Calculated properties

Compound & Symmetry & Theory & Result \\
\hline
BaPd & Cmcm & the RPA on formation and cohesion (on r2SCAN's orbitals) & formation energy by the RPA -0.58 eV per atom; cohesive energy by the RPA 3.26 eV per atom \\
HfScN2 & R-3m & the RPA on formation and cohesion (on r2SCAN's orbitals) & formation energy by the RPA -1.98 eV per atom; cohesive energy by the RPA 6.94 eV per atom \\
AlRh4Mg3 & Im-3m & the RPA on formation and cohesion (on r2SCAN's orbitals) & formation energy by the RPA -0.63 eV per atom; cohesive energy by the RPA 4.37 eV per atom \\
MoV3N4 & P-6m2 & the RPA on formation and cohesion (on r2SCAN's orbitals) & formation energy by the RPA -0.99 eV per atom \\